[r2SCAN] vanadium gallium germanide (V4GaGe) (P4/mmm, tetragonal): cell parameter a = 3.154 Å, c-axis lattice parameter = 8.189 Å
[r2SCAN] Ru-Al compound Ru2Al3 (I4/mmm, tetragonal), As-for-Al substitution (next to 6 Al and 8 Ru), 3.7% As: cell parameter a = 3.074 Å, c-axis lattice parameter = 14.31 Å, average of the 14 shortest interatomic distances from the doping site = 2.793 Å, ΔV_atom/V_atom = 0.012 %
[r2SCAN] La6Sn2Te3S (P-1), Hf substituting for La (next to 2 S, 1 Sn and 3 Te), 1 in 18: cell parameter a = 4.532 Å, lattice constant b = 9.166 Å, c-axis lattice parameter = 10.17 Å, ΔV_atom/V_atom = -1.166 %
[r2SCAN] Ta-Fe-Sn compound TaFe2Sn (Fm-3m, cubic), Ga-for-Sn substitution, 1 in 8 (remark: not the ground state): cell parameter a = 6.176 Å, average of the 8 shortest interatomic distances from the doping site = 2.602 Å, ΔV_atom/V_atom = -0.908 %
[r2SCAN] magnesium nickel phosphide (Mg3Ni4P4) (C2/m, monoclinic): cell parameter a = 7.339 Å, lattice constant b = 12.21 Å, c-axis lattice parameter = 3.759 Å
[r2SCAN] Ta-Ru compound Ta5Ru (P4/mmm, tetragonal), Pd-for-Ru substitution, 1 in 4: cell parameter a = 3.239 Å, c-axis lattice parameter = 9.868 Å, average of the 8 shortest interatomic distances from the doping site = 2.804 Å, ΔV_atom/V_atom = 0.507 %
[r2SCAN+D3(BJ)] ZrPt2S2Se4 (Cm, monoclinic), Sb-for-S substitution (next to 1 Pt and 2 Zr), 12.5% Sb: cell parameter a = 18.51 Å, lattice constant b = 3.684 Å, c-axis lattice parameter = 5.808 Å, average of the 3 shortest interatomic distances from the doping site = 2.939 Å, ΔV_atom/V_atom = 0.584 %
[PBEsol] vanadyl molybdate (P4/n, tetragonal), Te-for-Mo substitution, 1 in 4: cell parameter a = 6.544 Å, c-axis lattice parameter = 4.432 Å, average of the 4 shortest interatomic distances from the doping site = 1.990 Å, ΔV_atom/V_atom = -1.023 %
[r2SCAN] Ru-Co-Pt-Al compound RuCo2PtAl4 (R-3m, rhombohedral): cell parameter a = 4.138 Å, c-axis lattice parameter = 20.30 Å
[r2SCAN] Ba2Sn3S8 (C2/m): cell parameter a = 15.02 Å, lattice constant b = 7.683 Å, c-axis lattice parameter = 6.609 Å
[r2SCAN] Ba6IrPt (R-3): cell parameter a = 7.810 Å, c-axis lattice parameter = 22.17 Å, density = 5.153 g/cc, average nearest-neighbour interatomic distance = 3.088 Å, shortest interatomic distance = 3.076 Å
[r2SCAN] BaAg2SiSTe3 (Cm, monoclinic), B-for-Si substitution, 1 in 4: cell parameter a = 8.821 Å, lattice constant b = 10.44 Å, c-axis lattice parameter = 6.601 Å, d_avg (doped site to nearest atom) = 1.883 Å, ΔV_atom/V_atom = -3.530 %